DFT results

- (10-10)-oriented Cl6LiTiTl2 surface (P-3m1), 5.9 Å thick film: r2SCAN largest on-site spin moment 0.851 μ_B
- GePRu2Sr (I4mm), substitutional Ca on the Sr site (Ca_Sr), 20% Ca doping: HSE06 DOS near EF (about ±0.4 eV) 0.331 states/eV per atom
- (10-10)-oriented D019 InNi3 surface, 9.1 Å thick film: BEEF-vdW DOS near EF (about ±0.2 eV) 1.025 states/eV per atom, spin polarisation near the Fermi level -46.25 %, largest on-site spin moment 0.353 μ_B
- Zr6N5O (C2/m), (010) surface, 4.8 Å film: PBEsol E_vac − EF 3.5 eV
- AlCo5NbTi (P4/mmm), neutral Nb monovacancy (V_Nb), 32 atoms/cell: r2SCAN DOS near EF (about ±0.4 eV) 0.667 states/eV per atom, spin polarisation near the Fermi level -29.26 %, total magnetization of the cell 9.718 μ_B, largest on-site spin moment 1.722 μ_B
- (100)-oriented Au5Pd4 surface (I4/mmm), 17.0 Å thick film: r2SCAN E_vac − EF 4.9 eV
- CeAgGe (P63mc): PBEsol magnetic moment 0.3 μB per atom
- YAlC (Cmcm), (110) surface, 13.0 Å film: PBEsol calculated band gap 0.0 eV
- orthorhombic MgSiN2 (Pna21), Mn substituting for Si, 1 in 8: HLE16 total magnetization of the cell 3 μ_B, largest on-site spin moment 3.350 μ_B
- BeHg2Te3 (Cmc21), (100) surface, 13.1 Å film: HSE06 mean nearest-neighbour distance 2.556 Å, extent of the slab's atomic coordinates along the surface normal 10.88 Å, shortest interatomic distance d_min 2.426 Å
- BeCa2N2 (I4/mmm): PET-MAD-S 1.6 (machine-learned potential) formation energy -1.2 eV per atom
- TaW3MoN5 (P3m1), neutral W-on-Mo antisite, 40-atom cell, from the pure elements: PBEsol E_form 0.5 eV